Computed values

crystal  symmetry  system  theory  remark  result  lab value
SrLa2FeO6  R-3  -  DFT (PBEsol)  -  a 5.955 Å; c-axis length 13.31 Å; volumetric mass density 6.302 g/cm3; mean nearest-neighbor separation 2.045 Å  -
cubic Br3PbRb  -  -  PBE0@PBE  -  theoretical VBM–CBM gap 2.94 eV  -
Th2SbN2  I4/mmm  -2% biaxial strain in the (001) plane  CHGNet 0.3.0 (machine-learned potential)  -  lowest ω_opt(Γ) (< 0 if imaginary) 47.92 1/cm  -
ScAuZr2O6 (scandium gold zirconium oxide)  #121  -  optB88-vdW  doubtful: it includes the strain energy of another functional's geometry  formation energy from the elements -2.95 eV per atom  -
Pb2ZrTiO6  Amm2  -  DFT (PBE)  -  cell volume per atom 14.3 Å³ per atom  -
rutile GeO2  -  -  SCAN  -  theoretical VBM–CBM gap 2.19 eV  band gap = 4.68 eV (rutile)
BaPbAl4Te8 (barium lead aluminum telluride)  #89  -1.5% isotropic strain within the (001) plane  DFT (PBE)  -  a 8.338 Å; c-axis length 6.795 Å; volumetric mass density 5.179 g/cm3; mean nearest-neighbor separation 2.777 Å; shortest Al nearest-neighbour distance 2.652 Å; longest Al bond length in the first coordination shell 2.661 Å  -
TaWTe8 (tantalum tungsten telluride)  #89  -  r2SCAN meta-GGA  -  cell volume per atom 30.1 Å³ per atom  -
AsNiO6V  #9  -  DFT (PBEsol)  doubtful  directionally averaged hole effective mass (harmonic mean) 7.092 m₀  -
2H-AlAuO2  -  -  HSE06@PBE  -  theoretical VBM–CBM gap 1.54 eV  -
MgZnW2O8 (magnesium zinc tungsten oxide)  #3  -  DFT (PBE)  -  directionally averaged hole effective mass (harmonic mean) 2.264 m₀  -
ZrTaTi2Si4 (zirconium tantalum titanium silicide)  #65  -  PET-MAD-S 1.6 (machine-learned potential)  -  cell volume per atom 15.8 Å³ per atom  -
HfZrNbN3 (hafnium zirconium niobium nitride)  #156  +0.8% isotropic strain within the (0001) plane  r2SCAN meta-GGA  -  a 3.217 Å; c-axis length 7.714 Å; volumetric mass density 9.716 g/cm3; mean nearest-neighbor separation 2.234 Å; shortest Hf nearest-neighbour distance 2.215 Å; longest Hf bond length in the first coordination shell 2.258 Å  -
Co2Pt3Si10 (cobalt platinum silicide)  #139  +1.2% isotropic strain within the (001) plane  SevenNet-l3i5 (machine-learned potential)  -  energy difference ΔE with respect to the unstrained lattice 1.388 meV per atom; avg. in-plane stress (+ = tension) 1.244 GPa  -
Bi4Te3Se3  -  sheet  RPBE  -  directionally averaged hole effective mass (harmonic mean) 1.089 m₀  -
C2MoSi  #156  P = 8 GPa  DFT-LDA  -  theoretical VBM–CBM gap 0.00 eV  -